First-principles data

Task: estimate the r2SCAN meta-GGA result for Fe$_3$NiAl$_4$ in P2/m.
Answer: formation energy per atom -0.33 eV/atom

Q: What does r2SCAN meta-GGA give for Ca$_2$Mn$_2$Zn$_{15}$ in R$\bar{3}$m?
A: The average QTAIM atomic volume of Ca is 14.0 Å^3, the average QTAIM atomic volume of Mn is 14.6 Å^3 and the average QTAIM atomic volume of Zn is 16.3 Å^3.